r2SCAN+U on a learned potential's paths predicts that magnesium vacancy (Va_Mg) diffusion in MgFe2PdO6 (space group R3, no. 146) (ion charge: 2, path: the easiest) has an E_m (hops between the migrating species' own sites only) of 4.03 eV.

HSE06 on a learned potential's paths predicts that La migration by the vacancy mechanism in La3YO6 (space group R-3) (charge: 3, path: the easiest) has an E_m (hops between the migrating species' own sites only) of 2.11 eV.

r2SCAN+rVV10 on a learned potential's paths predicts that zinc vacancy (Va_Zn) diffusion in CdZnSe2 (space group P-4m2, no. 115) (ion charge: 2, path: the easiest) has an E_m (hops between the migrating species' own sites only) of 1.29 eV.